First-principles data

## AlTi<sub>2</sub>C MAX phase (P6<sub>3</sub>/mmc), Ta<sub>Ti</sub>, 1 in 16
GGA-PBE results
electronic DOS in a window of about ±0.4 eV centered on the Fermi energy: 0.382 states/eV per atom

## rhombohedral Cu<sub>3</sub>InO<sub>2</sub> (R-3m)
GGA-PBE results
electronic DOS in a window of about ±0.4 eV centered on the Fermi energy: 0.106 states/eV per atom

## tetragonal CuYAsP (P4/nmm), Pb<sub>As</sub>, 25% Pb
WC results
remark: doubtful
electronic DOS in a window of about ±0.4 eV centered on the Fermi energy: 0.255 states/eV per atom

## cubic PbBaO<sub>3</sub> (Pm-3m)
r²SCAN results
remark: doubtful
electronic DOS in a window of about ±0.4 eV centered on the Fermi energy: 0.082 states/eV per atom

## HfVPt5NiSi8 (Pm)
revTPSS results
electronic DOS in a window of about ±0.4 eV centered on the Fermi energy: 0.422 states/eV per atom

## C15 NaAu<sub>2</sub>, neutral Na<sub>Au</sub>, 24-atom cell
GGA-PBEsol results
electronic DOS in a window of about ±0.4 eV centered on the Fermi energy: 0.256 states/eV per atom

## orthorhombic MoHf<sub>3</sub>N<sub>4</sub> (Pmn2<sub>1</sub>)
GGA-PBEsol results
electronic DOS in a window of about ±0.4 eV centered on the Fermi energy: 0.383 states/eV per atom

## hexagonal MoB<sub>2</sub> (P6<sub>3</sub>/mmc), C<sub>B</sub> (site 2 of 3), 12.5% C
GGA-PBEsol results
electronic DOS in a window of about ±0.4 eV centered on the Fermi energy: 0.389 states/eV per atom

## B20 NiSi, Al<sub>Ni</sub>, 6.25% Al
SCAN results
electronic DOS in a window of about ±0.4 eV centered on the Fermi energy: 0.392 states/eV per atom

## rhombohedral PdCo<sub>3</sub>Si<sub>4</sub> (R3)
GGA-PBEsol results
electronic DOS in a window of about ±0.4 eV centered on the Fermi energy: 0.365 states/eV per atom

## tetragonal TiHf<sub>2</sub>CN<sub>2</sub> (I4mm)
GGA-PBEsol results
electronic DOS in a window of about ±0.4 eV centered on the Fermi energy: 0.309 states/eV per atom

## trigonal Al<sub>3</sub>Cu<sub>2</sub> (P-3m1), neutral V<sub>Cu</sub>, 30-atom cell
RPBE results
electronic DOS in a window of about ±0.4 eV centered on the Fermi energy: 0.296 states/eV per atom

## monoclinic VHfTe<sub>4</sub> (P2/m)
SCAN results
electronic DOS in a window of about ±0.4 eV centered on the Fermi energy: 0.412 states/eV per atom
spin polarization near E<sub>F</sub>: 50.70 %
highest spin magnetic moment among all atomic sites: 1.800 Bohr magnetons

## rhombohedral Al<sub>5</sub>N<sub>2</sub>P<sub>2</sub>As (R3m), neutral Cu<sub>i</sub>, 30-atom cell
GGA-PBEsol results
electronic DOS in a window of about ±0.4 eV centered on the Fermi energy: 0.143 states/eV per atom

## orthorhombic Ti<sub>2</sub>CSi (Pmm2), under +0.8% of biaxial strain in the (001) plane (on the ordered crystal's own axes)
GGA-PBE results
electronic DOS in a window of about ±0.4 eV centered on the Fermi energy: 0.631 states/eV per atom

## tetragonal Si<sub>2</sub>GeC (P-4m2)
PW91+SOC results
electronic DOS in a window of about ±0.4 eV centered on the Fermi energy: 0.185 states/eV per atom

## orthorhombic NiGe
GGA-PBE results
electronic DOS in a window of about ±0.4 eV centered on the Fermi energy: 0.333 states/eV per atom

## B2 ScMg, Pb<sub>Mg</sub>, 1 in 16
r²SCAN results
electronic DOS in a window of about ±0.4 eV centered on the Fermi energy: 0.954 states/eV per atom

## tetragonal Ni<sub>2</sub>ScSi<sub>2</sub> (I4/mmm), neutral Ni<sub>Si</sub>, 25-atom cell
GGA-PBE results
electronic DOS in a window of about ±0.4 eV centered on the Fermi energy: 0.684 states/eV per atom

## orthorhombic P (Cmce), As<sub>P</sub>, 1 in 24
PBEsol+D3(BJ) results
electronic DOS in a window of about ±0.4 eV centered on the Fermi energy: 0.090 states/eV per atom

## MoNiP (P-62m), neutral P-on-Mo antisite, 27-atom cell
GGA-PBEsol results
electronic DOS in a window of about ±0.4 eV centered on the Fermi energy: 0.571 states/eV per atom

## trigonal PtTiSe<sub>4</sub> (P-3m1), Ta<sub>Ti</sub>, 1 in 4
rev-vdW-DF2 results
electronic DOS in a window of about ±0.4 eV centered on the Fermi energy: 0.349 states/eV per atom

## trigonal In<sub>3</sub>AlN<sub>2</sub>As<sub>2</sub> (P3m1)
GGA-PBE results
electronic DOS in a window of about ±0.4 eV centered on the Fermi energy: 0.221 states/eV per atom

## rhombohedral TiHfC<sub>2</sub> (R-3m), neutral V<sub>Ti</sub>, 28-atom cell
GGA-PBEsol results
electronic DOS in a window of about ±0.4 eV centered on the Fermi energy: 0.279 states/eV per atom